* amorphous Al₂O₃ with an amorphous ZrO₂ overlayer, O vacancy (charge +2; 4.1 Å into the amorphous ZrO2 from the interface; nearest its centre are O at 1.6 Å, O at 1.7 Å and Zr at 2.2 Å) in a stack: PBEsol on HSE06 geometries (remark: atoms' shifts narrowly missed their lab check; one small model of the interface; includes a wider rearrangement of the stack) defect-induced initial-state Zr 3d binding-energy shift for one atom 3.6 Å from the defect center (higher-valued of 2 site types at that distance) 0.67 eV, initial-state O 1s BE shift due to the defect for the atom with the lower of 2 distinct values 3.6 Å from its center 0.22 eV, defect-induced initial-state O 1s binding-energy shift for one atom 3.6 Å from the defect center (higher-valued of 2 site types at that distance) 0.30 eV, average initial-state O 1s BE shift due to the defect for 2 atoms 3.7 Å from its center 0.21 eV